Computed values

Task: estimate the DFT-r2SCAN result for CaRh$_{3}$Ge$_{2}$ (space group P6/mmm, No. 191).
Answer: bulk modulus K 152 GPa